First-principles data

We ran rev-vdW-DF2 on adsorbed cyclo[C(CH2)CHCHCHCH] on Si-terminated ZrSi2(021) (lattice setting c < a < b) and found that its vibrational zero-point energy change accompanying adsorption is 0 eV, its net Bader charge of the adsorbate is -1.25 e, its adsorbate-induced work function change, one adsorbate per 0.92 nm² is -0.68 eV and its highest harmonic wavenumber of the adsorbate is 3132 1/cm.
We ran rev-vdW-DF2 on Al(CH3CH(CH2)CH3)Br2(ads) on Al-terminated ZrAl3(110) in the D0₂₃ structure and found that its vibrational zero-point energy change accompanying adsorption is -0.01 eV, its net Bader charge of the adsorbate is -1.11 e, its adsorbate-induced work function change, one adsorbate per 1.47 nm² is 0.24 eV and its highest harmonic wavenumber of the adsorbate is 2990 1/cm.
We ran rev-vdW-DF2 on CH3CH2CH3 adsorbed on the Co/Si-terminated CoSi2(110) surface and found that its vibrational zero-point energy change accompanying adsorption is -0.01 eV, its net Bader charge of the adsorbate is -0.01 e, its adsorbate-induced work function change, one adsorbate per 1.21 nm² is -0.30 eV and its highest harmonic wavenumber of the adsorbate is 3000 1/cm.
When MoO2Br2 adsorbed on Mo/Si-terminated tetragonal MoSi2(110) is calculated with rev-vdW-DF2, the vibrational zero-point energy change accompanying adsorption is 0.02 eV, the net Bader charge of the adsorbate is -1.90 e, the adsorbate-induced work function change, one adsorbate per 1.25 nm² is 0.56 eV and the highest harmonic wavenumber of the adsorbate is 681 1/cm.